Ir-193 Moessbauer spectrometry of IrAsTe (P2₁/c) was studied in r2SCAN, where its Mössbauer quadrupole splitting of iridium equals 1.24 mm/s, its principal component of the electric field gradient at the iridium site equals 6.96 ×10²¹ V/m² and its iridium electric field gradient (EFG) asymmetry parameter equals 0.99. Within r2SCAN, Au-197 Moessbauer spectrometry of SrMgAgAu (R3m) is found to have a Mössbauer quadrupole splitting of gold of 2.17 mm/s, a principal component of the electric field gradient at the gold site of 20.4 ×10²¹ V/m² and a gold electric field gradient (EFG) asymmetry parameter of 0.00. Within r2SCAN, Au-197 Moessbauer spectrometry of Nb₄AuC₃ (P6₃/mmc) is found to have a Mössbauer quadrupole splitting of gold of -3.61 mm/s, a principal component of the electric field gradient at the gold site of -34.1 ×10²¹ V/m² and a gold electric field gradient (EFG) asymmetry parameter of 0.00. Au-197 Moessbauer spectrometry of SrAuVTe₃ (P2₁/m) was studied in r2SCAN+rVV10, where its Mössbauer quadrupole splitting of gold equals 1.01 mm/s, its principal component of the electric field gradient at the gold site equals 8.94 ×10²¹ V/m² and its gold electric field gradient (EFG) asymmetry parameter equals 0.62. Within r2SCAN, Ir-193 Moessbauer spectrometry of La₃Ni₃Ir (Cmcm) is found to have a Mössbauer quadrupole splitting of iridium of 5.50 mm/s, a principal component of the electric field gradient at the iridium site of 32.5 ×10²¹ V/m² and an iridium electric field gradient (EFG) asymmetry parameter of 0.79. Au-197 Moessbauer spectrometry of DyAuSn (P6₃mc) was studied in r2SCAN, where its Mössbauer quadrupole splitting of gold equals 0.36 mm/s, its principal component of the electric field gradient at the gold site equals 3.38 ×10²¹ V/m² and its gold electric field gradient (EFG) asymmetry parameter equals 0.00. Within r2SCAN, Au-197 Moessbauer spectrometry of Ca₂AuZn₆ (P3̄m1) is found to have a Mössbauer quadrupole splitting of gold of 0.02 mm/s. Au-197 Moessbauer spectrometry of Ti₆Pd₅Au (Cmmm) was studied in r2SCAN, where its Mössbauer quadrupole splitting of gold equals -1.35 mm/s, its principal component of the electric field gradient at the gold site equals -12.8 ×10²¹ V/m² and its gold electric field gradient (EFG) asymmetry parameter equals 0.02.